Simulation summary

## Cu1 Pt2 (Cmcm), (100) surface plane, film thickness 3.8 Å
r2SCAN results
surface energy σ: 2.00 J/m²

## Ta8Mo (I4/mmm), (100) surface, 14.7 Å film
PBEsol results
surface energy σ: 2.81 J/m²

## Al1 Cu2 Pt1 (I-4m2), (100) surface plane, film thickness 5.6 Å
HSE06 results
remark: doubtful: it includes the strain energy of another functional's geometry
surface energy σ: 1.61 J/m²

## In2 Sb1 Ti5 (I4/mmm), (100) surface plane, film thickness 6.2 Å
WC results
remark: doubtful: it includes the strain energy of another functional's geometry
surface energy σ: 1.58 J/m²

## Cs2Tl3Cl5 (C2/m), (010) surface, 9.1 Å film
PBEsol results
surface energy σ: 0.12 J/m²

## Bi2 Ni1 Zr4 (I4/mcm), (101) surface plane, film thickness 6.9 Å
PBEsol results
surface energy σ: 1.56 J/m²

## RhAsP (P21/c), (110) surface, 8.0 Å film
SCAN+rVV10 results
remark: doubtful: it includes the strain energy of another functional's geometry
surface energy σ: 1.81 J/m²

## LiAlH4 (I41/a), (001) surface, 13.0 Å film
PBEsol+D3(BJ) results
remark: doubtful: it includes the strain energy of another functional's geometry
surface energy σ: 0.45 J/m²

## Ag1 Cu1 Ge2 La1 (I-4m2), (100) surface plane, film thickness 8.5 Å
HSE06 results
remark: doubtful: it includes the strain energy of another functional's geometry
surface energy σ: 1.28 J/m²

## WMo4Si3 (I4/mcm), (101) surface, 6.6 Å film
HSE06 results
remark: doubtful: it includes the strain energy of another functional's geometry
surface energy σ: 2.56 J/m²

## Ni8 Pt1 (I4/mmm), (110) surface plane, film thickness 10.6 Å
PBEsol results
surface energy σ: 2.67 J/m²

## Au1 I4 K1 (P21/c), (001) surface plane, film thickness 13.5 Å
PET-OMAD-S (machine-learned potential) results
surface energy σ: 0.11 J/m²

## Hf1 In4 Pd5 (P4/mmm), (110) surface plane, film thickness 7.0 Å
HSE06 results
remark: doubtful: it includes the strain energy of another functional's geometry
surface energy σ: 1.01 J/m²

## Ba2LaRhO6 (Fm-3m), (110) surface, 6.0 Å film
PBEsol results
surface energy σ: 0.97 J/m²

## Na4 O5 U1 (I4/m), (001) surface plane, film thickness 4.6 Å
MACE-MPA-0 (machine-learned potential) results
surface energy σ: 0.51 J/m²

## GaAlNP (Pmc21), (110) surface, 9.1 Å film
r2SCAN results
surface energy σ: 0.78 J/m²

## Sc2ZrIn (I4/mmm), (100) surface, 13.1 Å film
PBEsol results
surface energy σ: 1.52 J/m²

## Al2 Ru3 Ti1 (P4/mmm), (110) surface plane, film thickness 8.5 Å
HISS results
remark: doubtful: it includes the strain energy of another functional's geometry
surface energy σ: 2.78 J/m²

## Cu1 Rh3 (R-3m), (11-20) surface plane, film thickness 4.0 Å
r2SCAN results
surface energy σ: 2.40 J/m²

## CaLaZn (I4mm), (100) surface, 7.2 Å film
HSE06 results
remark: doubtful: it includes the strain energy of another functional's geometry
surface energy σ: 0.80 J/m²

## Cd1 Cu2 S2 Se2 Si1 (Fmm2), (110) surface plane, film thickness 8.3 Å
r2SCAN results
surface energy σ: 0.68 J/m²

## In1 La2 Zn2 (P4/mbm), (100) surface plane, film thickness 7.2 Å
r2SCAN results
surface energy σ: 0.96 J/m²

## S3 Sc2 (Fddd), (010) surface plane, film thickness 5.1 Å
LDA results
remark: doubtful: it includes the strain energy of another functional's geometry
surface energy σ: 0.68 J/m²

## Sc2PdCu (P4/mmm), (110) surface, 6.9 Å film
r2SCAN+SOC results
surface energy σ: 1.38 J/m²

## Fe3Pt (I4/mmm), (100) surface, 7.3 Å film
HISS results
remark: doubtful: it includes the strain energy of another functional's geometry
surface energy σ: 1.66 J/m²

## Cd1 Te1 (Pnma), (010) surface plane, film thickness 9.5 Å
r2SCAN results
surface energy σ: 0.20 J/m²

## O3 Sr1 Tc1 (C2/m), (110) surface plane, film thickness 10.4 Å
vdW-DF3-opt1 results
remark: doubtful: it includes the strain energy of another functional's geometry
surface energy σ: 0.95 J/m²

## Hf2VCN2 (P3m1), (11-20) surface, 9.4 Å film
PBEsol results
surface energy σ: 2.98 J/m²

## Ni6 Se2 Sn1 (I4mm), (100) surface plane, film thickness 3.6 Å
r2SCAN+rVV10 results
remark: doubtful: it includes the strain energy of another functional's geometry
surface energy σ: 1.51 J/m²

## Ge3 Pt2 W1 (Pmc21), (010) surface plane, film thickness 9.3 Å
r2SCAN+SOC results
remark: doubtful: it includes the strain energy of another functional's geometry
surface energy σ: 2.14 J/m²

## Ag2GeTe3 (Cmc21), (010) surface, 11.4 Å film
HSE06 results
surface energy σ: 0.16 J/m²

## Al2 S3 (C2/m), (100) surface plane, film thickness 22.3 Å
TM results
remark: doubtful: it includes the strain energy of another functional's geometry
surface energy σ: 0.35 J/m²